DFT results

According to PBEsol, Te_Bi (site 1 of 2) in trigonal ordered Rb1.5K0.5NaBi (No. 156) (1 in 8) (remark: doubtful) has a net spin magnetisation per cell of 0.215 μ_B and a maximum atom-resolved spin moment of 0.009 μ_B.
At the LDA level, tetragonal ScSbSe(110) (No. 129) (8.0 Å film) shows a density of states within about 0.2 eV of the Fermi energy of 0.604 states/eV per atom.
According to DD-PBE0, rhombohedral YbBO3 (No. 167) (remark: 4f levels left out) has a calculated maximum bandgap in the neighbourhood of the Fermi energy of 8.393 eV and a calculated HOMO-LUMO energy gap ΔE_HL of 8.393 eV.
At the MACE-MPA-0+D3(BJ) (machine-learned potential) level, Al substituting for Ga in GaSBr (Pmn21) (1 in 8) shows a substitutional energy of -0.94 eV.
At the HSE12 level, tetragonal RhSn4 (No. 125) shows a calculated energy gap of 0.00 eV.
At the PET-OMat-S (machine-learned potential) level, the (010) surface of SnSi6C (Cm) (3.6 Å film) shows a γ_surf of 0.82 J/m2.
At the HSE06 level, neutral O_i in orthorhombic HfTa3C4 (No. 65) (32-atom cell, from the pure elements) (remark: doubtful: it includes the strain energy of another functional's geometry) shows an energy of formation of 1.95 eV.
According to MVS, a film, in (001) orientation, of Mg2Sc2Zr (about 11 Å thick (on the ordered crystal's own axes), with Li for the outermost Mg) has a density of states within about 0.2 eV of the Fermi energy of 0.951 states/eV per atom.
At the PET-OMat-S (machine-learned potential) level, hexagonal Sc3FeGa3Sn2 (No. 189) shows a modulus of rigidity (Hill average) of 36.56 GPa, a Young's modulus E in the Hill approximation of 94.19 GPa, an elastic constant C11 of 106.1 GPa, an elastic constant C12 of 57.02 GPa, an elastic constant C13 of 54.74 GPa and an elastic constant C33 of 122.4 GPa.
At the HSE06 level, neutral V_Ca in hexagonal CaMg6La (No. 187) (48-atom cell, from the pure elements) (remark: doubtful: it includes the strain energy of another functional's geometry) shows an energy of formation of 1.26 eV.
According to r²SCAN, Bi_Nb in trigonal HfNbTe4 (No. 164) (1 in 4) (remark: doubtful: it includes the strain energy of another functional's geometry) has a substitutional energy of 1.52 eV.
At the LDA level, Ag16SiGe (C2/m) (remark: doubtful: it includes the strain energy of another functional's geometry) shows an enthalpy of mixing ΔH_mix from the I4/mmm end members Ag8Ge and Ag8Si of 0.213 meV/atom.
According to HSE12s, tetragonal MoRuAl(110) (No. 107) (8.3 Å film) has a density of states within about 0.2 eV of the Fermi energy of 0.486 states/eV per atom.
At the r²SCAN level, monoclinic Zr5TiC6(100) (No. 12) (13.8 Å film) shows a density of states within about 0.2 eV of the Fermi energy of 0.126 states/eV per atom.
At the AM05 level, orthorhombic PdCrO4(100) (No. 65) (9.4 Å film) shows a work function Φ of 6.65 eV.
According to LDA, tetragonal ordered Rb0.8K0.2F (No. 87) has a m_e* of 0.48 m0.
According to HSE06, monoclinic ordered PbS0.2Te0.8(010) (No. 12) (4.5 Å film) has a conduction band minimum below the vacuum level of 3.28 eV.
At the PBEsol level, Sb_Se in a sheet of CdPSe2S (1 in 12) (remark: doubtful) shows a substitutional energy of 1.53 eV.
At the TPSS level, Ca2MnO3 (P-3m1) shows a calculated maximum bandgap in the neighbourhood of the Fermi energy of 1.128 eV and a calculated HOMO-LUMO energy gap ΔE_HL of 1.128 eV.
According to HSE06, a neutral Sr-on-Ca antisite in SrCaNI (R3m) (28-atom cell, from the pure elements) (remark: doubtful: it includes the strain energy of another functional's geometry) has an energy of formation of 0.16 eV.
According to PBEsol, neutral V_N (site 4 of 5) in monoclinic ordered Hf0.75Ti0.25N (No. 12) (48-atom cell) has a density of states within about 0.4 eV of the Fermi energy of 0.353 states/eV per atom.
According to GAM, orthorhombic ScNiSn(100) (No. 62) (9.9 Å film) has a density of states within about 0.2 eV of the Fermi energy of 0.739 states/eV per atom.
According to r²SCAN, Hf_Rh in CsCl-type RhIn (1 in 16) has a substitutional energy of 1.46 eV.
At the PBEsol+DMFT level, Ni3O4 (Cmmm) (remark: not the ground state) shows a largest persistent d-electron local moment in the paramagnet of 1.827 μ_B and an instantaneous d-shell moment (maximum over sites) of 1.879 μ_B.